Computed values

DFT (PBEsol) predicts that CaPb₂SnTe₄ in P4/mmm ((001) plane strained biaxially by +2.4%) (remark: doubtful) has a mean electronic dielectric constant ε_∞ of 23.21 and a mean long-wavelength refractive index of 4.818. Experiment gives ZrF4 (phase not stated) a refractive index of 1.59 (monoclinic). EV93 predicts that zirconium(IV) fluoride in Fdd2 has a mean electronic dielectric constant ε_∞ of 2.289 and a mean long-wavelength refractive index of 1.513. DFT (PBEsol) predicts that SiGeN₂ in Pmn2₁ has a mean electronic dielectric constant ε_∞ of 5.789 and a mean long-wavelength refractive index of 2.406. r²SCAN+D3(BJ) gives InGaAl₂P₄ in Cm ((001) plane strained biaxially by -3%) a mean electronic dielectric constant ε_∞ of 8.309 and a mean long-wavelength refractive index of 2.883.